formula  space group  system  theory  remark  result  expt.
Cu2CdSiSe4  Pmn21  Bi substituting for Si, 1 in 4  MGGAC  -  calculated widest gap near the Fermi level 1.302 eV; calculated gap between filled and empty levels 0.000 eV  -
InAlI4  P21/m, #11  neutral v_{I} (site 1 of 6), 24-atom host supercell  DFT-HSE06  -  calculated widest gap near the Fermi level 1.237 eV; calculated gap between filled and empty levels 1.237 eV; net spin moment of the cell 1 μB; largest spin moment on one atom 0.137 μB  -
In2GaP3  Pmn21  neutral O interstitial, 24-atom cell  DFT-HSE06  -  calculated widest gap near the Fermi level 1.664 eV; calculated gap between filled and empty levels 1.664 eV  -
Cd3Zn3S2Se4  Pm, #6  As_{S} (next to 2 Cd and 2 Zn), site fraction 1/4  DFT-HSE06  -  calculated widest gap near the Fermi level 1.375 eV; calculated gap between filled and empty levels 0.000 eV  -
cubic In2O3  -  Gd_{In} (site 2 of 2), site fraction 1/16  DFT-HSE06  -  calculated widest gap near the Fermi level 2.705 eV; calculated gap between filled and empty levels 2.705 eV; net spin moment of the cell 7 μB; largest spin moment on one atom 6.913 μB  undoped In2O3 (cubic, Ia-3): band gap 2.8 eV (direct)
Pb3SnS3Se  R3m  neutral S-on-Se antisite, 32-atom cell  DFT-r2SCAN  doubtful: the cells may differ in a second way, such as a distortion that only some of them made, so their differences needn't come from the stated change  calculated widest gap near the Fermi level 0.477 eV; calculated gap between filled and empty levels 0.477 eV  -
In3Ga4AlP8  Pm, #6  neutral Ga_{In} (site 1 of 3), 32-atom host supercell  DFT-r2SCAN  -  calculated widest gap near the Fermi level 1.437 eV; calculated gap between filled and empty levels 1.437 eV  -
Cd2Hg2Se3Te  P3m1, #156  -  r²SCAN50  -  calculated widest gap near the Fermi level 2.364 eV; calculated gap between filled and empty levels 2.364 eV  -
Au4Hf2ZrSn4  Fmm2, #42  -  DFT-HSE06  -  calculated widest gap near the Fermi level 0.626 eV; calculated gap between filled and empty levels 0.626 eV  -
Ga3AlSb4  Pm  -  MGGAC  -  calculated widest gap near the Fermi level 1.203 eV; calculated gap between filled and empty levels 1.203 eV  -
CdZn3SeTe3  R3m, #160  Ga_{Cd}, site fraction 1/4  AM05  -  calculated widest gap near the Fermi level 0.291 eV; calculated gap between filled and empty levels 0.000 eV  -
CdSbO3  R3, #146  In_{Cd} (site 1 of 2), site fraction 1/8  DFT-HSE06  -  calculated widest gap near the Fermi level 1.799 eV; calculated gap between filled and empty levels 0.000 eV  -
CaCdPH  P63mc, #186  -  TASK  -  calculated widest gap near the Fermi level 2.114 eV; calculated gap between filled and empty levels 2.114 eV  -
BeP2  C2/c, #15  -  TASK  -  calculated widest gap near the Fermi level 1.264 eV; calculated gap between filled and empty levels 1.264 eV  -
Cd2SnSiO6  R3, #146  Ga_{Sn}, site fraction 1/4  DD-RSH-CAM  doubtful: the k-mesh, or the interpolation on it, may be too coarse  calculated widest gap near the Fermi level 3.214 eV; calculated gap between filled and empty levels 0.000 eV  -
Al3N2P  Cm, #8  neutral v_{P} (site 1 of 2), 36-atom host supercell  DD-PBE0  -  calculated widest gap near the Fermi level 0.884 eV; calculated gap between filled and empty levels 0.884 eV; net spin moment of the cell 1 μB; largest spin moment on one atom 0.060 μB  -